* CaBiO2Cl in #166: HSE calculated Eg 3.18 eV
* zinc-blende BePo: r2SCAN+rVV10 density 7.24 g cm⁻³, energy above the convex hull of competing phases -105 meV atom⁻¹, atomisation energy per atom 3.28 eV/atom; vs expt.: density 7.3 g/cm³ (sphalerite)
* 10^19.9 cm⁻³ As-doped ZnTe from growth at 1000 °C and anion share 0.2: HSE (33% exact exchange) defect energies in mass action (remark: in holes, at the solubility limit) log10 of the doping limit in cm⁻³ 19.75
* Gd-Co-In compound GdCoIn5 in #123: r²SCAN volume 22.2 Å^3/atom